First-principles data

At the r²SCAN level, NbMoB (Cmcm, #63) shows a ΔE_f of -0.42 eV per atom.

At the r²SCAN level, ZrCu2P2 (P-3m1, #164) shows a ΔE_f of -0.78 eV per atom.